Computed values

[DFT-LDA] Y2SnSe4 (#12): G_VRH = 22.28 GPa, Young's modulus (Voigt–Reuss–Hill average) = 57.74 GPa, νH = 0.296, longitudinal wave speed cL in a polycrystal = 3.833 km/s, speed of sound (shear waves, polycrystal) = 2.064 km/s
[PET-MAD-S 1.6 (machine-learned potential)] ordered ZnS0.2Se0.6Te0.2 (#160): G_VRH = 29.72 GPa, Young's modulus (Voigt–Reuss–Hill average) = 76.48 GPa, elastic modulus C11 = 105.0 GPa, elastic modulus C12 = 39.37 GPa, elastic modulus C13 = 33.52 GPa, elastic modulus C33 = 114.4 GPa
[MACE-MPA-0 (machine-learned potential)] LiYAuIn (F-43m): G_VRH = 40.30 GPa, Young's modulus (Voigt–Reuss–Hill average) = 103.7 GPa, elastic modulus C11 = 116.7 GPa, elastic modulus C12 = 63.51 GPa, elastic modulus C44 = 53.27 GPa, νH = 0.287
[PET-OMat-S+D3(BJ) (machine-learned potential)] CaAgSI (#166): G_VRH = 15.79 GPa, Young's modulus (Voigt–Reuss–Hill average) = 40.91 GPa, elastic modulus C11 = 65.55 GPa, elastic modulus C12 = 27.98 GPa, elastic modulus C13 = 18.45 GPa, elastic modulus C33 = 46.04 GPa
[SevenNet-l3i5 (machine-learned potential)] Sr4SSe3 (P4/mmm): G_VRH = 22.24 GPa, Young's modulus (Voigt–Reuss–Hill average) = 56.98 GPa, elastic modulus C11 = 71.48 GPa, elastic modulus C12 = 38.27 GPa, elastic modulus C13 = 20.51 GPa, elastic modulus C33 = 88.97 GPa
[r²SCAN] InAl3Bi4 (P3m1): G_VRH = 21.96 GPa, Young's modulus (Voigt–Reuss–Hill average) = 56.09 GPa, elastic modulus C11 = 73.30 GPa, elastic modulus C12 = 30.05 GPa, elastic modulus C13 = 20.48 GPa, elastic modulus C33 = 89.41 GPa
[MACE-MPA-0 (machine-learned potential)] Sc2Te (#164): G_VRH = 29.09 GPa, Young's modulus (Voigt–Reuss–Hill average) = 73.02 GPa, elastic modulus C11 = 82.46 GPa, elastic modulus C12 = 17.04 GPa, elastic modulus C13 = 39.20 GPa, elastic modulus C33 = 103.7 GPa
[PET-OMat-S (machine-learned potential)] Sr2Ca2Sb2S (#139): G_VRH = 24.43 GPa, Young's modulus (Voigt–Reuss–Hill average) = 60.02 GPa, elastic modulus C11 = 91.37 GPa, elastic modulus C12 = 4.98 GPa, elastic modulus C13 = 13.23 GPa, elastic modulus C33 = 85.67 GPa